Computed values

| Formula | Space group | System | Functional | Remark | Result | experiment |
|---|---|---|---|---|---|---|
| fluorite-type PtSn2 | - | - | DFT (LDA) | - | K0 109 GPa | - |
| beta-Mg2O7P2 | - | - | PBE+D3(BJ) | - | hole effective mass mh* harmonically averaged over directions 2.201 m₀ | - |
| Cl3CsSr | Cm, monoclinic | -1.5% uniaxial strain parallel to [100] | optB88-vdW | doubtful | conduction-band effective mass 0.40 m₀ | - |
| SiTi | Cmmm, orthorhombic | (001) biaxial strain, ε = +1% | DFT (LDA) | - | DOS within ~0.2 eV of EF 0.538 states/eV per atom; ΔE vs. the undeformed cell 1.952 meV per atom; average in-plane stress (σxx + σyy)/2 (tensile > 0) 2.175 GPa | - |
| ordered AlP0.375As0.625 | Cm, monoclinic | Cm configuration, 33% heteroatomic pairs | DFT-r2SCAN | doubtful: it includes the strain energy of another functional's geometry | enthalpy of formation -0.67 eV atom⁻¹ | - |
| Ge3PbSi2 | I-4m2, tetragonal | - | DFT-PBE | - | mass density 5.279 g/cm^3; average nearest-neighbor distance 2.501 angstrom; lattice constant a 4.117 angstrom; c 17.86 angstrom; average Pb-site bond length (4 nearest neighbors) 2.705 angstrom | - |
| chalcopyrite AgAlSe2 | I-42d, tetragonal | same cell size and shape as AgGaSe2 | DFT-r2SCAN | - | lowest zone-centre optic mode frequency (negative when imaginary) 29.76 cm⁻¹ | - |
| ordered Ba0.5Sr0.5ZrS3 | P-6m2, hexagonal | - | SevenNet-0 (machine-learned potential) | - | V/N 25.5 A^3/atom | - |
| CNNbZr | R3m, rhombohedral | - | DFT-PBE | doubtful: it includes the strain energy of another functional's geometry | enthalpy of formation -1.11 eV atom⁻¹ | - |
| PbSe2Sn3Te2 | I4/mmm, tetragonal | (001) biaxial strain, ε = +1.5% | PBE+SOC | - | V/N 31.8 A^3/atom | - |
| F6InLi3 | Fm-3m, cubic | - | DFT-PBEsol | - | conduction-band effective mass 0.67 m₀ | - |
| Fe3AlO6 | R3 | - | PET-OMat-S (machine-learned potential) | - | c44 90.77 GPa; ν (Hill average) 0.292; polycrystalline longitudinal sound velocity 8.223 km/s; aggregate shear-wave velocity VS 4.454 km/s; ΘD (elastic) 684.8 K | - |
| ScAlN2 | P3m1 | at 5 GPa | PBE0 | - | computed band gap Eg 5.46 eV | - |
| monoclinic InSe | - | under uniaxial strain of +2.25% in the [010] direction, other dimensions fixed | PBE+D3 | without LO-TO splitting | ω_max(Γ) 209 cm⁻¹ | unstrained InSe (γ (3R), R3m): highest zone-centre phonon = 225 cm⁻¹ (single crystal, A1 nonpolar mode, Raman scattering) |
| ordered Ge0.5Si0.5O2 | C2221, orthorhombic | (010) biaxial strain, ε = -1% | DFT-PBEsol | - | ΔE vs. the undeformed cell 0.387 meV per atom; average in-plane stress (σxx + σyy)/2 (tensile > 0) -0.445 GPa | - |
| MnS | R-3m, rhombohedral | +0.8% uniaxial strain parallel to [0001] | MACE-MPA-0 (machine-learned potential) | - | ΔE vs. the undeformed cell 0.245 meV per atom; stress along the uniaxial loading direction (positive for tension) 0.578 GPa | - |